Simulation summary

When Li5BO4 in Pbca is calculated with r2SCAN+rVV10, the net magnetic moment μ is 0.00 μB/atom.
When TaMnCo2 in Fm-3m is calculated with r2SCAN, the net magnetic moment μ is 1.50 μB/atom.
We ran r2SCAN+rVV10 on Sr2RuO3Cl in P4/nmm (remark: the magnetic order is undecided) and found that its net magnetic moment μ is 0.14 μB/atom.
We ran r2SCAN on CdI2-type NiTe2 and found that its net magnetic moment μ is 0.00 μB/atom.
We ran PBE on ReO3 in Fd-3m and found that its net magnetic moment μ is 0.24 μB/atom.
When RbCr2OS2 in Pmma is calculated with r2SCAN, the net magnetic moment μ is 0.00 μB/atom.
We ran r2SCAN on Y13Rh4Sb9Te4 in R3 and found that its net magnetic moment μ is 0.00 μB/atom.
When Ag3CoCl8 in P-3 is calculated with r2SCAN+U, the net magnetic moment μ is 0.00 μB/atom.
We ran r2SCAN+rVV10 on Ta2SeS3 in P-6m2 and found that its net magnetic moment μ is 0.23 μB/atom.
When Hg4O2BrF in Cc is calculated with r2SCAN+D4, the net magnetic moment μ is 0.00 μB/atom.
When Mn4Fe3ZnC2 in Pmmm is calculated with r2SCAN, the net magnetic moment μ is 1.18 μB/atom.
When Na2PtS2 in Cmc2_1 is calculated with r2SCAN+rVV10, the net magnetic moment μ is 0.00 μB/atom.
When Ba2CrNpO6 in P4/mbm is calculated with r2SCAN, the net magnetic moment μ is 0.00 μB/atom.
We ran r2SCAN+rVV10 on CsAuBrCl2 in I4/mcm and found that its net magnetic moment μ is 0.00 μB/atom.
We ran r2SCAN on ReCoBe in Imma and found that its net magnetic moment μ is 0.29 μB/atom.
When double perovskite Ca2InNbO6 is calculated with PBE, the net magnetic moment μ is 0.00 μB/atom.